Simulation summary

Ni2GeO4 [Fd-3m], temperature: 300 | Boltzmann equation in PET-OMat, on a structure that the potential relaxed and DFT didn't (remark: without scattering by spins) | κph,b (300 K, MLIP + BTE): 28.22 W/m·K | κph ∥ c (300 K, BTE, ML potential): 28.22 W/m·K